Computed values

We ran ωB97M-V/SMD//B3LYP-D4 on the aqueous reaction H4F2O3Si3 (SMILES F[Si]1(F)O[SiH2]O[SiH2]O1) + H2O → SiF2(OH)(OSiH2OSiH2OH) (undissociated molecules at 1 mol/L in pure water, no explicit solvent) (remark: checked against only a few measurements) and found that its change in Gibbs energy on reaction at 25 °C is 3.9 kJ/mol and its ΔE_rxn (electronic) is -21.5 kJ/mol.
When the aqueous reaction H2O + H6N2O2Si2 (SMILES O[Si]1(O)N[SiH2]N1) → Si(OH)3(NHSiH2NH2) (undissociated molecules at 1 mol/L in pure water, no explicit solvent) is calculated with ωB97M-V/C-PCM//B3LYP-D4 (remark: checked against only a few measurements), the change in Gibbs energy on reaction at 25 °C is -92.8 kJ/mol.
We ran ωB97M-V/C-PCM//B3LYP-D4 on the conversion of H2O and GeH2(GeH3)2 to H2 and GeH(OH)(GeH3)2 in an aqueous medium (undissociated molecules at 1 mol/L in pure water, no explicit solvent) (remark: checked against only a few measurements) and found that its change in Gibbs energy on reaction at 25 °C is 5.1 kJ/mol.
We ran DLPNO-CCSD(T)/CBS//B3LYP-D4 plus ωB97M-V/SMD solvation on the conversion of CH3C(O)OOH and Si(OH)3(SiH2OH) to CH3COOH and Si(OH)3(OSiH2OH) in an aqueous medium (undissociated molecules at 1 mol/L in pure water, no explicit solvent) (remark: checked against only a few measurements) and found that its change in Gibbs energy on reaction at 25 °C is -594.0 kJ/mol.
When the aqueous reaction Si(CH3)(OCH3)2(CH2OC(O)(C(CH3)(=CH2))) + H2O → Si(OH)(CH3)(OCH3)(CH2OC(O)(C(CH3)(=CH2))) + CH3OH (undissociated molecules at 1 mol/L in pure water, no explicit solvent) is calculated with r2SCAN-D4/SMD//B3LYP-D4 (remark: checked against only a few measurements), the change in Gibbs energy on reaction at 25 °C is -11.5 kJ/mol.
We ran LC-ωPBE-D3(BJ)/SMD//B3LYP-D4 on the conversion of HCl and Ga(OH)2(NH2)(H2O) to NH3 and GaCl(OH)2(H2O) in an aqueous medium (undissociated molecules at 1 mol/L in pure water, no explicit solvent) (remark: checked against only a few measurements) and found that its change in Gibbs energy on reaction at 25 °C is -18.1 kJ/mol.
When the aqueous reaction H2O2 + SiH(SiH3)2(OSiH3) → H2O + Si(OH)(SiH3)2(OSiH3) (undissociated molecules at 1 mol/L in pure water, no explicit solvent) is calculated with ωB97M-V/C-PCM//B3LYP-D4 (remark: checked against only a few measurements), the change in Gibbs energy on reaction at 25 °C is -428.7 kJ/mol.
When the conversion of H2O and Ga(OH)2(NH2)(H2O) to NH3 and Ga(OH)3(H2O) in an aqueous medium (undissociated molecules at 1 mol/L in pure water, no explicit solvent) is calculated with ωB97M-V/SMD//B3LYP-D4 (remark: checked against only a few measurements), the change in Gibbs energy on reaction at 25 °C is 39.1 kJ/mol and the ΔE_rxn (electronic) is 53.6 kJ/mol.
When the conversion of Si(OH)2(CH3)(OSiH3) and HCl to SiCl(OH)2(CH3) and SiH3(OH) in an aqueous medium (undissociated molecules at 1 mol/L in pure water, no explicit solvent) is calculated with ωB97M-V/C-PCM//B3LYP-D4 (remark: checked against only a few measurements), the change in Gibbs energy on reaction at 25 °C is 14.5 kJ/mol.
When HCl + Zr(OH)3(OZrF(OH)2) → ZrFCl(OH)2 + Zr(OH)4 (in water) (undissociated molecules at 1 mol/L in pure water, no explicit solvent) is calculated with ωB97M-V/SMD//B3LYP-D4 (remark: checked against only a few measurements), the change in Gibbs energy on reaction at 25 °C is -28.5 kJ/mol and the ΔE_rxn (electronic) is -13.4 kJ/mol.
When the aqueous-phase reaction of W(O)2(OH)(OW(O)2(OH)) with H2O to give two molecules of W(O)2(OH)2 (undissociated molecules at 1 mol/L in pure water, no explicit solvent) is calculated with ωB97M-V/C-PCM//B3LYP-D4 (remark: checked against only a few measurements), the change in Gibbs energy on reaction at 25 °C is -3.8 kJ/mol.
When the conversion of HF and SiH2F(SiH3) to SiH2F2 and SiH4 in an aqueous medium (undissociated molecules at 1 mol/L in pure water, no explicit solvent) is calculated with ωB97M-V/C-PCM//B3LYP-D4 (remark: checked against only a few measurements), the change in Gibbs energy on reaction at 25 °C is -149.1 kJ/mol.